1. YNbO4 (P-4m2): MS2 (remark: doubtful: it includes the strain energy of another functional's geometry) E_f -3.1 eV per atom
2. HfWCN (R3m), under 5 GPa: PBE volume 11 Å3/atom